Simulation summary

r²SCAN predicts that the V-Ni-Bi compound VNi6Bi (P4/mmm) (-3% biaxial strain in the (001) plane) has a density of states within about 0.2 eV of the Fermi level of 0.720 states/eV per atom, an energy relative to the unstrained cell of 18.27 meV/atom and a mean in-plane stress, positive in tension of -8.829 GPa.